Simulation summary

r2SCAN run on Mn3Ni9In3Al (#221) finished: magnetization M = 0.97 μB per atom
r2SCAN run on CaCu4Zn8 (#139) finished: magnetization M = 0.00 μB per atom
r2SCAN run on KAlSi3O8 (P-1) finished: magnetization M = 0.00 μB per atom
r2SCAN run on PrMoO4 (#15) (remark: 4f moments left out; the magnetic order is undecided) finished: magnetization M = 0.00 μB per atom
r2SCAN run on Sr2Pt5Cu5 (#47) finished: magnetization M = 0.00 μB per atom
r2SCAN run on NdDyC4 (#12) (remark: 4f moments left out) finished: magnetization M = 0.00 μB per atom
r2SCAN run on Rh3SnB (#140) finished: magnetization M = 0.00 μB per atom
r2SCAN run on AgMg2GaS4 (Pmn21) finished: magnetization M = 0.00 μB per atom
r2SCAN run on K2VS2F (#164) (remark: the magnetic order is undecided) finished: magnetization M = 0.33 μB per atom
r2SCAN+rVV10 run on Bi2NiO6 (#150) finished: magnetization M = 0.00 μB per atom
r2SCAN run on Zr3CAs (Cmcm) finished: magnetization M = 0.00 μB per atom
r2SCAN run on TcBe3 (#123) (remark: the magnetic order is undecided) finished: magnetization M = 0.00 μB per atom
r2SCAN run on Ba2MgSn6 (#164) finished: magnetization M = 0.00 μB per atom
r2SCAN run on PdAu2Ga3 (#11) finished: magnetization M = 0.00 μB per atom
r2SCAN run on Co8Ir (#139) finished: magnetization M = 1.78 μB per atom
r2SCAN+rVV10 run on InGa2AlO6 (#15) finished: magnetization M = 0.00 μB per atom
r2SCANh run on Hg8Zn7BeS16 (#1) finished: magnetization M = 0.00 μB per atom
HSE06+D3 run on SmOI (#129) (remark: 4f moments left out) finished: magnetization M = 0.00 μB per atom
r2SCAN run on Hf2Ti3Si4 (#92) finished: magnetization M = 0.00 μB per atom
r2SCAN run on DyMnOs (Cmcm) (remark: 4f moments left out) finished: magnetization M = 0.00 μB per atom
r2SCAN run on Hf4GaN2 (#63) finished: magnetization M = 0.00 μB per atom
r2SCAN0 run on Ca23MgHf4O32 (Cmmm) finished: magnetization M = 0.00 μB per atom
r2SCAN+rVV10 run on AuIn24As7Se48 (#1) finished: magnetization M = 0.00 μB per atom
r2SCAN run on Rh2Sb (#62) finished: magnetization M = 0.00 μB per atom